{"formula": "C on Si's site near the interface of nitrided SiO2 on 4H-SiC(11-20)", "case": "0.9 Å into the 4H-SiC from interface 2, at a site bonded to 1 C + 2 N + 1 O", "xc": "HSE06", "remark": "one site in one model; one charge is only metastable; this method missed its lab check", "0/-1 CTL referenced to the 4H-SiC VBM [eV]": 3.63, "0/-1 transition level below the CBM of 4H-SiC [eV]": -0.49, "E_t − E_v (0/-1), a-SiO2 [eV]": 6.22, "conduction band minimum of amorphous SiO2 minus the (0/-1) charge transition level [eV]": 1.25, "-1/-2 CTL referenced to the 4H-SiC VBM [eV]": 3.83, "-1/-2 transition level below the CBM of 4H-SiC [eV]": -0.69}